Calculated properties

crystal, case, functional, remark, standard-state Gibbs free energy change (25 °C) [kJ mol⁻¹]
"aqueous conversion of [Ce(HSO4)(H2O)8]³⁺ (tricapped trigonal prismatic, singlet, ligand bound by 1 sulfuryl O, protonated at sulfuryl O) to [Ce(HSO4)(H2O)7]³⁺ (square antiprismatic, singlet, ligand bound by 1 sulfuryl O, protonated at sulfuryl O)", "balanced by liquid water; ligand, in any protonation state: sulfate", LC-ωPBE-D3(BJ)/SMD//B3LYP-D4 with no outer waters, not checked against measurements, -16.8
"aqueous conversion of [MoO2(C4H4O5)(OH)(H2O)]⁻ (distorted octahedral, singlet, ligand bound by 1 alcohol O and 1 carboxyl O, protonated at carboxyl O) to [MoO2(C4H4O5)(OH)]⁻ (octahedral, singlet, ligand bound by 1 alcohol O and 2 carboxyl O, protonated at carboxyl O)", "balanced by liquid water; ligand, in any protonation state: L-malate", r2SCAN-D4/SMD//B3LYP-D4 with no outer waters, not checked against measurements, -6.0